Calculations on the homogeneous gas reaction in which InCl3 and SiH2I2 swap ligands to yield InCl2I and SiH2ClI with ωB97X-D3(BJ) yield a length of the reacting In–Cl bond in the first reactant of 2.28 Å, a Mayer bond order of the first reactant's reacting indium–chlorine bond of 1.06, a net charge on the In atom in reactant 1 by Hirshfeld partitioning of 0.67 e, a reacting Si-I bond distance in reactant 2 of 2.41 Å, a Si-I Mayer BO (reacting bond, reactant 2) of 1.18 and a Hirshfeld charge on Si in the second reactant of 0.24 e.

With ωB97X-D3(BJ), we obtain for the transition state of the gas-phase protolysis InCl3 + CH3C(O)OH → In(CH3C(O)O)Cl2 + HCl (singlet path) a r(In–Cl) for the bond being broken of 2.68 Å, an order of the breaking indium-chlorine bond from Mayer analysis of 0.38, a r(H–O) for the bond being broken of 1.75 Å, an order of the breaking hydrogen-oxygen bond from Mayer analysis of 0.05, a length of the forming In–O bond of 2.09 Å and a Mayer bond index for the forming In-O bond of 0.83.

Calculations on the gas-phase ligand exchange In(C2H5)2Cl + Zn(C2H5)2 → In(C2H5)3 + Zn(C2H5)Cl with ωB97X-D3(BJ) yield a length of the reacting In–Cl bond in the first reactant of 2.37 Å, a Mayer bond order of the first reactant's reacting indium–chlorine bond of 0.91, a net charge on the In atom in reactant 1 by Hirshfeld partitioning of 0.60 e, a reacting Zn-C bond distance in reactant 2 of 1.96 Å, a Zn-C Mayer BO (reacting bond, reactant 2) of 0.97 and a Hirshfeld charge on Zn in the second reactant of 0.48 e.